When a dilute Tc solute in Nb4N5 in I4/m is calculated with r²SCAN, the solution energy of Tc on the Nb site is 0.05 eV, the Nb-site substitutional solution enthalpy of Tc at solute saturation is 0.32 eV, the change in supercell volume on replacing one niobium atom with technetium is -1.3 Å3 and the E_b(Tc_Nb–vacancy) is 0.21 eV.